Simulation summary

formula	system	functional	remark	calculated E_g [eV]
rutile TiO2 with 1 Mg for Ti and 1 O vacancy in 8 formula units	lowest arrangement found, (110) film clamped to the lattice of MoO2, space group P1	GGA-PBEsol	not checked against measurements; for one orientation of the dopants	2.5